Computed values

When PbGeSi16C2 in Cm is calculated with SevenNet-0 (machine-learned potential), the B_0 is 74 GPa.